First-principles data

* Al1 Mo3 [Pm3̄n, No. 223], W_Al defect: optB86b-vdW on r²SCAN geometries (remark: not checked against measurements) solution energy of W relative to bulk W and bulk Al 1.68 eV
* the reaction cyclo[CH2CH2CH2CH2CH2]* → cyclo[CH2CH2CH2CH2CH]* + H* on Co/Si-terminated CoSi2(110): rev-vdW-DF2 (remark: not checked against measurements) ΔrE for separately adsorbed species 0.09 eV
* Al1 C1 Ti2 [P6₃/mmc, No. 194], P bound to the C vacancy, P coordination: 6 Ti, incl. E_f(V_C) vs. elemental C, P source: PH₃, H₂ released: PBEsol on rescaled r²SCAN geometries (remark: not checked against measurements) E_sol (no ZPE) 0.89 eV, heat of solution with the ZPE correction calculated in r2SCAN 0.74 eV
* gaseous BH2(NiPr2), name: (diisopropylamino)borane: binary-encounter-Bethe (BEB) theory on G0W0 levels//ωB97X-D3(BJ) (remark: this method missed its lab check) total electron-impact ionization cross section at the peak 22.3 Å²
* Tc-doped 2H-MoTe₂ (P63/mmc) with 4.17% of Mo sites substituted (5.4×10²⁰ cm⁻³), 3D bulk layered phase, charge-neutral ordered dopants, undoped r2SCAN+rVV10 cell, mm2 dopant site, no spin-orbit: TASK on r²SCAN+rVV10 geometries (remark: not checked against measurements; another form is close in energy, and other methods may prefer it) magnetic moment per impurity atom 1 μ_B, Tc local moment 0.63 μ_B, magnetic moment on the atoms neighboring Tc -0.06 μ_B
* amorphous In-Zn oxide (In:Zn = 1:3), Zn atom (with a share of the trapped electrons; neighbours O at 1.88, 1.91 and 1.94 Å; nearest metal Zn at 2.80 Å; 2.42 Å from the defect) at an O vacancy (charge 0; the missing O was bonded to 2 In and 2 Zn; nearest metals Zn at 1.8 Å, In at 2.2 Å, In at 2.2 Å, Zn at 2.4 Å and Zn at 3.1 Å): LAK on r²SCAN geometries (remark: such values missed their lab check; a learned potential made the glass; it may ionize in a larger cell) zinc-67 quadrupolar coupling C_Q 45.9 MHz, asymmetry ηQ of the quadrupole coupling tensor 0.45
* O vacancy with added H near the amorphous HfO₂/amorphous Al₂O₃ interface, 0.9 Å from interface 1 on the amorphous Al₂O₃ side: HSE06 (remark: one site in one model; not checked against measurements) dissociation energy for release of a free H atom, defect charge q = +1 in both initial and final states 3.89 eV, dissociation energy for release of a free H atom, defect charge q = 0 in both initial and final states 2.24 eV
* rutile GeO₂ [P4₂/mnm, No. 136], Mo_Ge defect, N↑ − N↓ equivalent to 0 μB at q = +2 and 1 μB at q = +1: DD-r²SCAN (remark: such values missed their lab check) luminescence band width at 0 K for capture of an electron by the defect with charge +2 0.59 eV
* single H adatom on clean NiAl(110): RPBE (remark: not checked against measurements) atomic adsorption energy with respect to the isolated atom (negative means binding) -2.455 eV
* InGaZnO₄ (amorphous, low density, 5.53 g/cm³), O atom (bonded to 1 In, 1 Ga and 2 Zn; 2.57 Å from the defect) at an O vacancy holding one H (charge -1; as H on metal; the missing O was bonded to 3 In and 1 Zn; nearest metals Zn at 2.1 Å, In at 2.3 Å, In at 2.5 Å, In at 2.5 Å and In at 2.8 Å): LAK on r²SCAN geometries (remark: such values missed their lab check; a learned potential made the glass; it may ionize in a larger cell; metals trap two of the electrons, and in HSE06 such forms are almost never as stable as charge +1) ¹⁷O C_Q -2.18 MHz
* m-HfO₂, (Nb_Hf + Sn_Hf) complex, charge 0, spin 1/2, about C1 symmetry, nucleus: Hf with 7 O at 2.03 to 2.25 Å, 3.28 Å from the atom with the most spin: DD-PBE0 on HSE06 geometries net unpaired spin inside the atomic Voronoi polyhedron 0.000 electrons
* bare (0001) β-Si₃N₄, intact adsorbed W(NtBu)2(NMe2)2, adsorbate coverage of 0.67 per nm²: r²SCAN on r²SCAN+rVV10 geometries (remark: the surface is metastable, as it has a lower form; partly dissociated, with a bond stretched by over 18%) change in vacuum level on adsorption (after minus before) -1.70 eV
* Si at the Σ17 (530)/[001] STGB of body-centered cubic W, energetically preferred interstitial position, 0.88 nm² of boundary area per solute atom: r²SCAN (remark: this method missed its lab check) segregation energy from substitutional solution in bulk tungsten (negative when the solute is bound) -1.32 eV
* Ni, Mo–vacancy pair moving on the Ni sublattice, path: the lowest for long-range travel: PBEsol (remark: a rival form or path lies close; the same calculation in RPBE missed its lab check) activation volume for migration (positive when the barrier increases with pressure) -0.3 Å3, minimum ∂Em/∂ε_biax over orientations, (111) plane, tensile strain positive -22 meV/%, strain derivative of the migration barrier for biaxial strain in the (111) plane (tensile positive), maximum over orientations 33 meV/%, (∂Em/∂ε)_min over orientations, uniaxial stress along [100], tension positive -75 meV/%, (∂Em/∂ε)_max over orientations, uniaxial stress along [100], tension positive 39 meV/%
* O diffusion along the coincidence interface of Mo(110) with N-terminated TiN(111), matched at 14:13 surface cells, rotated by 0.8°, TiN strained by 0.2% and -2.7%: r²SCAN (remark: this method missed its lab check; an idealized interface) ΔE_sub of O relative to the most stable O state there 0.39 eV, excess energy of O on an interstitial site over the most favorable O configuration there 0.00 eV
* cubic Y₂O₃, (Hf_Y + N_O) complex, S = 1/2 center of charge -1 and roughly C1 symmetry, on the Y site coordinated by 6 O at 2.28 Å on average: r²SCAN on HSE06 geometries spin population summed over all Hf atoms 0.01 electrons, spin population summed over all N atoms 0.00 electrons, spin population summed over all O atoms 0.40 electrons, spin population summed over all Y atoms 0.60 electrons